CaP2S6 (C2/c) / DFT-r2SCAN / average QTAIM charge of Ca: 1.57 e / average QTAIM charge of P: 1.65 e / average QTAIM charge of S: -0.81 e
Cu3O2(AsF6) (C2/m) / r²SCAN+U+rVV10 / average QTAIM charge of Cu: 1.08 e / average QTAIM charge of As: 3.23 e / average QTAIM charge of O: -1.12 e / average QTAIM charge of F: -0.71 e
monoclinic C32H30Cl2N6Pd (#5) / r²SCAN+rVV10 / average QTAIM charge of N: -0.56 e / average QTAIM charge of H: 0.07 e / average QTAIM charge of Pd: 0.54 e / average QTAIM charge of C: 0.06 e / average QTAIM charge of Cl: -0.65 e
triclinic Ba2MgFe2B2P4O18 (#1) / r²SCAN+U / average QTAIM charge of Ba: 1.70 e / average QTAIM charge of Mg: 1.76 e / average QTAIM charge of Fe: 1.54 e / average QTAIM charge of B: 2.43 e / average QTAIM charge of P: 3.87 e / average QTAIM charge of O: -1.59 e
Cs2CoPd3F12 (P-1) / r²SCAN+U / average QTAIM charge of Cs: 0.95 e / average QTAIM charge of Co: 1.61 e / average QTAIM charge of Pd: 1.51 e / average QTAIM charge of F: -0.67 e
tetragonal RhPd4Al5 (#123) / DFT-r2SCAN / average QTAIM charge of Rh: -2.17 e / average QTAIM charge of Pd: -1.80 e / average QTAIM charge of Al: 1.87 e
tetragonal HfFeRh4Zn2 (#123) / DFT-r2SCAN / average QTAIM charge of Hf: 1.74 e / average QTAIM charge of Fe: 0.72 e / average QTAIM charge of Rh: -0.78 e / average QTAIM charge of Zn: 0.33 e
tetragonal BaY2F8 (#121) / DFT-r2SCAN / average QTAIM charge of Ba: 1.75 e / average QTAIM charge of Y: 2.40 e / average QTAIM charge of F: -0.82 e
monoclinic Ba2Al2Sb3 (#12) / r²SCAN+rVV10 / average QTAIM charge of Ba: 1.29 e / average QTAIM charge of Al: 1.28 e / average QTAIM charge of Sb: -1.71 e
Ca8AgIn2 (C2/m) / DFT-r2SCAN / average QTAIM charge of Ca: 1.19 e / average QTAIM charge of Ag: -3.27 e / average QTAIM charge of In: -3.11 e
monoclinic BiSb3S6 (#11) / r²SCAN+rVV10 / average QTAIM charge of Bi: 1.42 e / average QTAIM charge of Sb: 1.26 e / average QTAIM charge of S: -0.87 e
RbAgMgS2 (Cmme) / r²SCAN+rVV10 / average QTAIM charge of Rb: 0.84 e / average QTAIM charge of Ag: 0.21 e / average QTAIM charge of Mg: 1.66 e / average QTAIM charge of S: -1.35 e